First-principles data

| compound | symmetry | case | method | result | measured |
|---|---|---|---|---|---|
| Mo₂WO₉ | P3̄m1, No. 164 | - | DFT-PBEsol | density 5.276 g/cm³; mean distance to the nearest neighbour 1.895 Å; lattice constant a 5.364 Å; lattice constant c 6.566 Å; mean distance from W to its 6 nearest neighbours 1.900 Å; mean distance from Mo to its 6 nearest neighbours 1.894 Å | - |
| PdZnAl4 | I422 | - | DFT-PBE | density of states within about 0.2 eV of the Fermi level 0.365 states/eV per atom | - |
| Al6P3As2Sb | C2 | (100) surface, 6.0 Å film | DFT-PBEsol | surface energy 0.9 J/m2 | - |
| MgZnO2 | Cmmm | - | DFT-PBEsol | volume 12 Å³/atom | - |
| AlGa₅As₆(010) slab | Cm, No. 8 | 18.3 Å slab | DFT-PBE | theoretical smallest direct gap 0.833 eV | - |
| ordered Ba₀.₅Sr₀.₅ZrO₃ | R3m, No. 160 | - | SevenNet-l3i5 (machine-learned potential) | formation energy -3.2 eV/atom | - |
| Zn₂AsBr(112̄0) slab | R3m, No. 160 | 8.1 Å slab | DFT (LDA) | surface energy 0.3 J/m2 | - |
| tin(IV) selenide | - | neutral tin monovacancy in a sheet, simulation box of 36 atoms | DFT-HSE06 | ionization potential 6.2 eV | - |
| AlB3N2P2 | Cm | sheet, 2 layers | HSE06@PBE | theoretical band gap 2.6 eV | - |
| Na6O2BrCl | Fm-3m | - | DFT-PBE | hole mass (harmonic mean over directions) 1.570 m_e | - |
| InN | F-43m | - | DFT-PBE | bulk modulus 121 GPa | InN (wurtzite, P63mc): bulk modulus = 126 GPa |
| CsCl-type rubidium iodide(110) slab | Pm3̄m, No. 221 | 9.2 Å slab | DFT-HSE06 | theoretical band gap 4.1 eV | bulk RbI (NaCl structure, Fm-3m): band gap = 6.3 eV |